| Formula | Space group | Theory | Computed energy gap [eV] |
|---|---|---|---|
| Bi4SSeTe4 | C2/m | LDA | 0.00 |